When O_i near the SiO2/Si(001) interface at a biaxial strain of ε = +1.5% (0.5 Å into the Si from interface 1, bonded to 2 Si at charge 0) is calculated with r2SCAN meta-GGA (remark: one site in one model; shallow levels aren't counted; includes a wider rearrangement of the stack; the defect moves or rebonds away from this site), the stable charge across the gap of Si is 0.00 e.

We ran HSE06 hybrid DFT on interstitial O near the interfaces of the HfO2/SiO2/Si(110) structure (1.6 Å into the amorphous HfO2 from interface 3, the second interface of SiO2 with HfO2, bonded to 2 Hf + 1 O at charge 0, bonded to 3 Hf at charge -2) (remark: one site in one model; shallow levels aren't counted; the defect moves or rebonds away from this site) and found that its stable charge across the gap of Si is -2 e.